When gaseous Au(OH) (name: hydroxogold) is calculated with ωB97M-V without VV10//ωB97X-D3(BJ) (remark: not checked against measurements), the mean static electronic polarisability is 5.54 Å³.
When the reaction Ir(EtCp)(chd)(g) + 69/4 O2(g) → Ir(s) + 13 CO2(g) + 17/2 H2O(g) (chd: 1,3-cyclohexadiene) is calculated with ωB97M(2) with measured sublimation enthalpies (remark: the same calculation in ωB97M-V missed its lab check), the enthalpy change of the reaction at 298 K is -74.19 eV.
When (Mg, Zr)-codoped w-GaN with Mg on 16.7% and Zr on 16.7% of cation sites ((0001) film at -2% biaxial strain, one quasi-random Ga32Mg8Zr8N48 cell) is calculated with r2SCAN (remark: not checked against measurements), the static dielectric constant perpendicular to c at fixed strain is 10.43 and the ε_∥(0) for E ∥ c at fixed strain is 12.44.
We ran PBEsol on diffusion of Cu along the boundary of a Σ7 (321)[-111] symmetric tilt bicrystal of fcc Au (remark: the same calculation in r2SCAN missed its lab check; may depend on the cell's width) and found that its activation energy in the easiest direction minus the bulk value is -0.35 eV and its Q_gb,min − Q_bulk + E_seg is -0.49 eV.